At the r²SCAN with a full core hole level, an O atom (neighbours Ga at 1.85 Å (which has 4 O), Zn at 1.89 Å (3 O), Zn at 1.98 Å (4 O); 3.93 Å from the defect) at an O vacancy (charge +2; the missing O was bonded to 2 Ga and 1 Zn; nearest metals Zn at 1.8 Å, Ga at 2.2 Å, Ga at 2.3 Å, Zn at 2.9 Å and Zn at 3.4 Å) in amorphous form of InGaZnO4 (1 eV broadening, energy scale calibrated to ZnO's measured peak) (remark: such values missed their lab check; a learned potential made the glass) shows an O K-edge XANES onset energy at σ = 0.25 Mb of 532.01 eV, an O K-edge XAS centroid (528–548 eV) of 538.45 eV, an O K-edge XAS peak position (1st of 3 peaks) of 533.1 eV, an energy position of oxygen K-edge XANES peak 2 of 3 of 535.6 eV and a hν at O K-edge XAS peak 3 of 3 of 541.2 eV.

At the r²SCAN with a full core hole level, an O atom (neighbours Ga at 1.91 Å (which has 4 O), Ga at 1.95 Å (5 O), Zn at 2.20 Å (5 O), In at 2.33 Å (6 O)) in amorphous oxide with a metal composition of In:Ga:Zn = 1:3:2 (defect-free, quenched sample 1, 1 eV broadening, energy scale calibrated to ZnO's measured peak) (remark: such values missed their lab check; a learned potential made the glass) shows an O K-edge XANES onset energy at σ = 0.25 Mb of 532.40 eV, an O K-edge XAS centroid (528–548 eV) of 538.25 eV, an O K-edge XAS peak position (1st of 4 peaks) of 534.4 eV, an energy position of oxygen K-edge XANES peak 2 of 4 of 536.8 eV, a hν at O K-edge XAS peak 3 of 4 of 540.0 eV and an O K-edge NEXAFS peak position (4th of 4) of 546.1 eV.